Calculated properties

Within PET-OMat-S (machine-learned potential), PbCuTi$_{2}$ (No. 123) is found to have an atomic volume of 17.4 Å³/atom.
Within LDA, AlCu$_{2}$Rh (No. 123) is found to have an atomic volume of 12.1 Å³/atom.
PtZr$_{3}$ (No. 223) was studied in HSE03, where its atomic volume equals 20.1 Å³/atom.
Within HISS, BiIn$_{2}$Ni$_{3}$ (No. 191) is found to have an atomic volume of 17.2 Å³/atom.
Within r²SCAN, Cd$_{2}$Si$_{2}$PSbAs$_{2}$ (No. 5) (-1% uniaxial strain along [010]) is found to have an atomic volume of 24.6 Å³/atom.
AuNO$_{2}$F$_{6}$ (No. 10) (at 1 GPa) was studied in HSE06+D3(BJ), where its atomic volume equals 13.0 Å³/atom.
Within GAM, Li3AsO4 (I-42m) is found to have an atomic volume of 11.0 Å³/atom.
Within SevenNet-0 (machine-learned potential), ordered Nb$_{0.4}$Ta$_{0.6}$ (No. 12) is found to have an atomic volume of 18.3 Å³/atom.
Within r²SCAN, PbSn$_{3}$CaS$_{5}$ (No. 44) is found to have an atomic volume of 24.9 Å³/atom.
Within r²SCAN+D3(BJ), Hg$_{5}$CdSe$_{2}$Te$_{4}$ (No. 8) (at 2 GPa) is found to have an atomic volume of 31.5 Å³/atom.
SrGe$_{5}$Te$_{6}$ (No. 12) was studied in GGA-PBEsol, where its atomic volume equals 27.6 Å³/atom.
Within rVV10, Pt$_{2}$ZrSSe$_{5}$ (No. 156) (+2.25% uniaxial strain along [0001]) is found to have an atomic volume of 23.1 Å³/atom.